Calculated properties

Q: What does r²SCAN+rVV10 give for an O atom (in CH3AlClO3; bonded to C and O; accepting an H bond from O) of the adsorbed product of the step O-AlMeCl* + O3 → O-AlCl(OOOMe)* (earlier: AlMe2Cl monomer binds at O-H and loses Me as CH4) on hydroxylated α-Al$_2$O$_3$(0001) (15.3 bridging OH/nm²) (adsorption density 0.73 nm⁻²) (remark: the product may have lower forms)?
A: The oxygen–carbon bond length is 1.42 Å, the interatomic distance between bonded O atoms is 1.47 Å, the H···A distance as acceptor A in O–H···A is 2.29 Å and the vertical distance above the highest heavy atom of the adsorbate-free surface is 2.9 Å.

Q: What does r²SCAN+rVV10 give for an O atom (in C5H9O2; bonded to C, and to Si of the surface; accepting an H bond from O) of reacted acetylacetone (enol) (turned into C5H9O2 (with H from the slab, on Si)) on α-cristobalite SiO$_2$(101) bearing 4.9 Si-H bonds per nm² (adsorption density 0.61 nm⁻²) (remark: other products may be lower)?
A: The oxygen–carbon bond length is 1.46 Å, the adsorbate–surface O–Si bond length is 1.62 Å, the H···A distance as acceptor A in O–H···A is 1.87 Å and the vertical distance above the highest heavy atom of the adsorbate-free surface is 1.0 Å.

Task: estimate the r²SCAN+rVV10 result for an O atom (in C2H3O2; bonded to C, and to In of the surface) of reacted acetic acid (split into C2H3O2 (on In) and H (on O)) on hydroxylated bixbyite In2O3(111), with 3.4 bridging OH per nm² (coverage 0.56 per nm²) (remark: other products may be lower).
Answer: oxygen–carbon bond length 1.25 Å, adsorbate–surface O–In bond length 2.33 Å and vertical distance above the highest heavy atom of the adsorbate-free surface 0.2 Å

Task: estimate the r²SCAN+rVV10 result for an O atom (in C2H3O2; bonded to C, and to Si of the surface; one of 2 alike) of reacted acetic acid (split into C2H3O2 (on C and Si) and H (on C)) on bare 4H-SiC(11-20) (coverage 0.93 per nm²) (remark: other products may be lower).
Answer: oxygen–carbon bond length 1.43 Å, adsorbate–surface O–Si bond length 1.68 Å and vertical distance above the highest heavy atom of the adsorbate-free surface 1.1 Å

Q: What does r²SCAN+rVV10 give for an O atom (bonded to C and Si, and to Zr of the surface; accepting an H bond from O; one of 3 alike) of intact adsorbed Si(nPr)(OMe)3 on hydroxylated monoclinic ZrO2(-111), with 4.5 bridging OH per nm² (coverage 0.75 per nm²) (remark: a bond of the surface opens)?
A: The oxygen–carbon bond length is 1.43 Å, the oxygen–silicon bond length is 1.71 Å, the adsorbate–surface O–Zr bond length is 2.57 Å, the H···A distance as acceptor A in O–H···A is 2.25 Å and the vertical distance above the highest heavy atom of the adsorbate-free surface is 0.7 Å.

Task: estimate the PBEsol at r²SCAN's lattice result for substitutional tin paired with substitutional oxygen in C (space group Fd$\bar{3}$m, No. 227) (C1 geometry, q = -1).
Answer: oxygen–carbon bond distance in the defect center 1.297 Å

Q: What does r²SCAN+rVV10 give for an O atom (in C4H10AlO; bonded to C and Al, and to Ir of the surface) of the adsorbed product of the step AlMe2(OiPr) → AlMe(OiPr)* + Me* on Ir(111) (clean surface) (adsorption density 0.98 nm⁻²) (remark: the product may have lower forms)?
A: The oxygen–carbon bond length is 1.44 Å, the oxygen–aluminum bond length is 1.80 Å, the adsorbate–surface O–Ir bond length is 2.13 Å and the vertical distance above the highest heavy atom of the adsorbate-free surface is 2.2 Å.